| formula | system | theory | remark | etch product desorption energy [eV] |
|---|---|---|---|---|
| amorphous AlF3 | reaction Al(acac)* + 2 F* → Al vacancy + AlF2(acac)(g) at a top Al atom (originally bonded to 5 F), 1.39 nm² cell | ωB97M-V//r²SCAN+rVV10 | not checked against measurements; one site of one small amorphous model | 3.56 |
| chlorinated monoclinic HfO2(-111), with 9.2 Cl per nm² | reaction HfI3* + Cl* → Hf vacancy + HfClI3(g) at a top Hf atom (originally bonded to 4 O and 3 Cl), 1.31 nm² cell | RPBE//r²SCAN+rVV10 | not checked against measurements; includes the strain of a crowded layer; may include a rearrangement of the surface | -0.16 |
| α-Al2O3(0001) slab with a fluorinated surface holding 15.3 F per nm² | reaction Al(DME)* + 3 F* → Al vacancy + AlF3(DME)(g) (DME = 1,2-dimethoxyethane) at a top Al atom (originally bonded to 3 O and 3 F), 1.37 nm² cell | HSE06-D3(BJ)//r²SCAN+rVV10 | not checked against measurements; a state may be metastable | 2.68 |